Computed values

amorphous mixed oxide of indium, gallium and zinc in the atomic proportions 1:4:1, Ga atom (bonded to 4 O; 3.82 Å from the defect) at an O vacancy holding one H (charge -1; as H on metal; the missing O was bonded to 2 Ga and 1 Zn; nearest metals Ga at 1.5 Å, Ga at 1.5 Å, Zn at 2.1 Å, Zn at 3.5 Å and Zn at 3.6 Å); DFT (r2SCAN) (remark: not checked against measurements; a learned potential made the glass; metals trap two of the electrons, and in HSE06 such forms are almost never as stable as charge +1; without the cell's charged background, about 0.2 eV higher per unit of positive charge; with the core hole its sign may differ); initial-state Ga 1s binding-energy shift (relative to its element's mean in the defect-free film) 0.28 eV; initial-state Ga 1s binding-energy shift (relative to the same atom without the defect) -0.05 eV
amorphous In-Ga-O with In:Ga = 1:2, Ga atom (bonded to 5 O; 3.64 Å from the defect) at an O vacancy holding one H (charge +1; as H on metal; the missing O was bonded to 3 Ga; nearest metals Ga at 1.9 Å, Ga at 1.9 Å, Ga at 2.6 Å, In at 3.2 Å and Ga at 3.3 Å); DFT (r2SCAN) (remark: not checked against measurements; a learned potential made the glass; without the cell's charged background, about 0.2 eV higher per unit of positive charge; with the core hole its sign may differ); initial-state Ga 1s binding-energy shift (relative to its element's mean in the defect-free film) 0.15 eV; initial-state Ga 1s binding-energy shift (relative to the same atom without the defect) -0.11 eV
amorphous mixed oxide of indium, gallium and zinc in the atomic proportions 1:1:2, Ga atom (bonded to 5 O; to 4 O without the defect; 3.46 Å from the defect) at an O vacancy holding one H (charge -1; as H on metal; the missing O was bonded to 1 In, 1 Ga and 2 Zn; nearest metals In at 2.0 Å, Zn at 2.0 Å, Zn at 2.1 Å, Ga at 2.2 Å and Zn at 3.4 Å); DFT (r2SCAN) (remark: not checked against measurements; a learned potential made the glass; metals trap two of the electrons, and in HSE06 such forms are almost never as stable as charge +1; without the cell's charged background, about 0.2 eV higher per unit of positive charge; with the core hole its sign may differ); initial-state Ga 1s binding-energy shift (relative to its element's mean in the defect-free film) -0.24 eV; initial-state Ga 1s binding-energy shift (relative to the same atom without the defect) -0.28 eV
amorphous Ga-Zn-O with Ga:Zn = 1:1, Ga atom (bonded to 5 O; 2.76 Å from the defect) at interstitial H (charge +1; as a hydroxyl; nearest metals Ga at 2.3 Å, Zn at 2.4 Å, Zn at 2.5 Å, Ga at 2.7 Å and Ga at 2.8 Å); DFT (r2SCAN) (remark: not checked against measurements; a learned potential made the glass; without the cell's charged background, about 0.2 eV higher per unit of positive charge; with the core hole its sign may differ); initial-state Ga 1s binding-energy shift (relative to its element's mean in the defect-free film) 0.02 eV; initial-state Ga 1s binding-energy shift (relative to the same atom without the defect) 0.22 eV